First-principles data

Within r2SCAN, Li2CdGeBr6 (R3) is found to have a static dielectric constant of 24. Al<sub>4</sub>As<sub>3</sub>In<sub>2</sub>N<sub>3</sub> (P3m1) was studied in optB88-vdW, where its volume equals 19 Å³/atom. Within PET-MAD-S 1.6 (machine-learned potential), AlMg<sub>2</sub>Zn<sub>3</sub> (R-3m) is found to have a shear modulus (Hill average) of 23.65 GPa, a Young's modulus (Hill average) of 63.08 GPa, an elastic constant C11 of 99.98 GPa, an elastic constant C12 of 44.36 GPa, an elastic constant C13 of 45.86 GPa and an elastic constant C33 of 95.90 GPa. Within rVV10, ordered Sn<sub>0.6</sub>Ge<sub>0.4</sub>S<sub>2</sub> (P-3m1) (ε<sub>biax</sub> = -0.8% in the (0001) plane) (remark: without LO-TO splitting) is found to have a highest zone-center phonon frequency of 354 cm-1.